CuPt-ordered Ga2AsSb in R3m, (11-20) surface, 4.2 Å film by PBE -> ionization potential (IP) 4.95 eV
rhombohedral Zn2PI in R3m, two-dimensional (2D) nanosheet, 2-layer-thick film by rev-vdW-DF2 (remark: doubtful) -> ionization potential (IP) 4.17 eV
ordered GaTe0.5S0.5, two-dimensional (2D) nanosheet by HSE03 (remark: doubtful) -> ionization potential (IP) 5.86 eV
orthorhombic Ta2O5 in Pmmn, (010) slab, t_film = 6.5 Å by PBE -> ionization potential (IP) 5.57 eV